Simulation summary

## fifth intermediate in the aqueous cleavage of the Si-N bond of Si(NH2)3-N(SiH3)2 (a cluster model of silicon nitride) by HF with H3O⁺, 3 further explicit waters, etchant at 1 mol/L, its parts already together, associative path; at this point: adduct
B3LYP-D4/C-PCM results
Si-N bond distance (bond to the leaving group): 2.006 Å